Computed values

| Crystal | System | Method | Remark | Result |
|---|---|---|---|---|
| Si-doped tetragonal HfO₂ (P42/nmc) with 6.25% of the cation sites substituted | film constrained in plane to the (111) net of the polar phase, biaxially strained by -2%, own lowest-energy orientation, alloy modeled by one Hf₃₀Si₂O₆₄ SQS | r2SCAN+rVV10 | not checked against measurements; the tetragonal cell is distorted, and is tetragonal only on average | shortest edge of the pseudocubic cell 5.031 Å; middle edge of the pseudocubic cell 5.080 Å; longest edge of the pseudocubic cell 5.209 Å |
| the gas-phase dissociative electron attachment e⁻ + Rh(CO)(PMe3) → Rh(CO)⁻ + PMe3 | - | PBE0-D3(BJ)//ωB97X-D3(BJ) | not checked against measurements | thermochemical threshold energy at 0 K 0.69 eV |
| metal-ferroelectric-metal stack of (111)-oriented Pca2_1 ZrO₂ and Ir(111) electrodes at zero bias | thickness 6 cation planes, fcc-Ir strained in plane to the ferroelectric, atomically sharp interfaces, monodomain, polarization with respect to the cubic fluorite phase | RPBE on r2SCAN+rVV10 geometries | the same calculation in HSE06 missed its lab check | electron barrier (interface that the polarization points away from) 1.66 eV; electron barrier (interface that the polarization points toward) 1.84 eV; hole barrier (interface that the polarization points away from) 2.25 eV; hole barrier (interface that the polarization points toward) 2.07 eV |
| amorphous Ta₂O₅ with 4.7 OH/nm² | reaction C6H6N* + H2O → aniline + OH* at a full inhibitor layer of aniline (bound by aniline + OH* → C6H6N* + H2O; 3.9 per nm²), 1.27 nm² of surface per supercell | ωB97M-V//r2SCAN+rVV10 | r2SCAN+rVV10 missed its lab check on layers' densities and losses; one patch of a glass that a learned potential made; the slab has a lower form | activation barrier (from the adsorbed state) 0.62 eV; transition-state energy (relative to the separated reactants) -0.24 eV; reaction energy (from the separated reactants to the adsorbed products) -1.40 eV; reaction energy (from the separated reactants to the separated products) 0.17 eV; desorption energy of the gaseous product 1.57 eV |